Computed values

4H-polytype SiC, (0001) surface with bilayer steps, remaining dangling bonds terminated by H, reaction BH3(g) → BH2* + H* (dissociative adsorption) at two neighbouring atoms of a step's edge (bare C and bare C), slab model with a 2.62 nm² lateral cell
functional: r²SCAN+rVV10
B-C distance at the transition state (a bond that the reaction forms): 1.60 Å
H-C distance at the transition state (a bond that the reaction forms): 2.80 Å
B-H distance at the transition state (a bond that the reaction breaks): 1.23 Å
lower bound on the transition state's imaginary frequency: 422 cm-1